Computed values

At the HSE06 level, HfZr2Sn4Sb2 in C2 shows a calculated band gap with spin-orbit coupling of 0.00 eV. According to r2SCAN, CeY2PuSe4 in P2/m has a calculated band gap with spin-orbit coupling of 0.00 eV.